Calculated properties

DFT-PBEsol predicts that Lu₄Pd₃PtBi₄ [P4̄3m, #215] has a minimum optical phonon frequency ω_min at the Γ point (imaginary modes negative) of 76.10 cm^-1. PET-MAD-S 1.6 (machine-learned potential) gives AlB2-type hafnium diboride (+2.25% equibiaxial strain in (101̄0)) a minimum optical phonon frequency ω_min at the Γ point (imaginary modes negative) of 385.2 cm^-1. DFT-PBEsol predicts that Fe5SiAs [P4/mmm] (remark: without LO-TO splitting) has a maximum zone-center phonon frequency (no LO-TO splitting) of 339 cm^-1. DFT-HSE06 predicts that ScZnAsO [R-3m] has a calculated lowest direct band-gap energy E_dir of 1.160 eV. DFT-r2SCAN gives KNaLiAs [R3m, #160] an effective mass of electrons of 0.14 m₀. r2SCAN+SOC gives In₄AlGaAs₄Sb₂ [P1, #1] (remark: doubtful: it includes the strain energy of another functional's geometry) an energy relative to the composition-weighted average of In₂AlAs₂Sb and In₂GaAs₂Sb in their Cm forms of 0.712 meV/atom. PET-MAD-S 1.6 (machine-learned potential) predicts that CsTlSnF₆ [P312, #149] has an enthalpy of formation of -2.7 eV atom⁻¹. DFT-r2SCAN gives Ir2GaAl [P4/mmm] an average DOS within approximately ±0.2 eV of the Fermi level of 0.342 states/eV per atom, a mean carrier speed at the Fermi energy of 3.608 10⁵ m/s, an unscreened plasma energy averaged over polarisation directions of 4.614 eV, a bare in-plane plasma frequency ω_p,ab of 4.748 eV, an ω_p ∥ c of 4.336 eV and a directionally averaged resistivity–mean free path product of 20.28 10⁻¹⁶ Ω m². DFT-HSE06 predicts that Ti2VSi2 [P4/mbm] (-1% uniaxial strain along [110]) has an average DOS within approximately ±0.2 eV of the Fermi level of 0.338 states/eV per atom, an E_strained − E_unstrained of 1.320 meV/atom and a longitudinal stress in uniaxial tension (+) or compression (−) of -3.002 GPa. DSH gives CuCdAlS3 [Cm] a calculated lowest direct band-gap energy E_dir of 2.667 eV. DFT-HSE06 predicts that alpha-cristobalite germania [P4₁2₁2, #92] (+2.25% [100] uniaxial strain) has a calculated lowest direct band-gap energy E_dir of 5.523 eV. Experiment gives unstrained GeO2 (rutile, P42/mnm) a band gap of 4.68 eV. PBEsol0 gives CuAgCdSiSe2Te2 [P1] a volume per atom of 26 A^3/atom.